Relaxed structures from a DFT study of the gas-phase ligand exchange SiH2(CH3)2 + AlH3 → SiH3CH3 + AlH2(CH3)

They can include metastable forms and fragments. Learned potentials proposed many of the starting structures.

The reactants' complex (1 Al, 2 C, 11 H and 1 Si atoms, singlet), relaxed in ωB97X-D3(BJ):
15
pbc="F F F"
C -1.758 -0.044 0.182
H -2.477 -0.797 -0.182
H -2.123 0.345 1.143
H -1.727 0.784 -0.541
Si -0.088 -0.833 0.369
H -0.125 -1.927 1.375
H 0.879 0.127 1.053
C 0.687 -1.399 -1.221
H 0.079 -2.2 -1.672
H 1.7 -1.796 -1.05
H 0.754 -0.566 -1.936
Al 1.04 1.962 0.652
H -0.077 2.482 1.657
H 2.575 2.004 1.065
H 0.662 1.859 -0.894
